crystal	space group	case	observed	method	remark	result
rutile-type calcium dichloride	-	-	CaCl2 (Pnnm): band gap = 10.5 eV (single crystal, XPS and quantum yield)	vdW-DF	-	theoretical smallest direct gap 5.309 eV
HfZr₂TaSe₈	P2/m	neutral Se vacancy defect (site 2 of 4), 24-atom cell	-	HSE06	-	density of states within about 0.4 eV of the Fermi level 0.240 states/eV per atom
MgLa₂VO₆	R3̄	neutral antisite vanadium on the La sublattice, 30-atom cell	-	HSE06	-	theoretical gap between filled and empty levels 2.416 eV; net spin moment of the cell 5 μB; largest spin moment on one atom 1.875 μB
1T-palladium ditelluride	-	substitutional Si on the Pd site, 1 in 9	-	r2SCAN	-	lattice constant a 4.048 Å; lattice constant c 5.326 Å; mean distance from the doped site to its 6 nearest neighbours 2.714 Å; change in volume per atom 0.914 %
CsNaSe	P4/nmm	neutral Se interstitial, 24-atom cell	-	r2SCAN	-	largest shift of a host atom 0.925 Å
BaGa₅	-	thin (101̄0)-oriented layer, about 8 Å thick	-	HSE06	-	theoretical band gap 0.00 eV
NiAgAl₃	R3m	-	-	PBEsol	-	volume 14.8 Å³ per atom
BaSr₂Fe₂O₆	I4/mmm	-	-	r2SCAN	not the ground state	formation energy -2.43 eV per atom